- NaCaP [P-62m]: DFT-PBEsol c13 22.74 GPa, c33 99.77 GPa, c44 34.75 GPa, isotropic Poisson ratio (VRH) 0.206, longitudinal sound velocity vl (polycrystalline) 6.193 km/s, transverse acoustic velocity vT in polycrystalline form 3.768 km/s
- tetragonal RhW [P4/mmm]: DFT-PBEsol c13 214.4 GPa, c33 541.0 GPa, c44 209.2 GPa, isotropic Poisson ratio (VRH) 0.276, longitudinal sound velocity vl (polycrystalline) 5.786 km/s, transverse acoustic velocity vT in polycrystalline form 3.217 km/s